First-principles data

Formula & Space group & Theory & Real part ε_1 of the complex permittivity for 633 nm light & Imaginary part of the relative permittivity at 633 nm \\
\hline
Eu3BeO5 & Pnma & r²SCAN & 4.7 & 0.11 \\
TaWO6 & Fm-3m & r²SCAN & 4.6 & 0.08 \\
Pt5SiSb & P4/mmm & r²SCAN & 3.2 & 28 \\
Y4Ga2O & I4/mmm & r²SCAN & 0.19 & 15 \\
Ni2PdTe3 & P21/m & r²SCAN+rVV10 & -7.7 & 12 \\
Hf4RuRh3 & I4/mmm & r²SCAN & -0.94 & 12 \\
Sr3Pt2Au2Ge4 & Immm & r²SCAN & -4.2 & 9.9 \\
ZrZn2 & P6/mmm & r²SCAN & 0.08 & 14 \\